First-principles data

| formula | system | theory | remark | ΔE_ads for the molecularly adsorbed state (negative = stable) [eV] |
|---|---|---|---|---|
| amorphous SiO2 with 4.1×10¹⁴ OH/cm² | MoO2Cl2 adsorbed on a full inhibitor layer of aniline (bound by aniline + OH* → C6H6N* + H2O; 3.4 per nm²), 1.45 nm² periodic slab model | optB88-vdW//r2SCAN+rVV10 | not checked against measurements; one patch of a glass that a learned potential made; the slab has a lower form | -0.71 |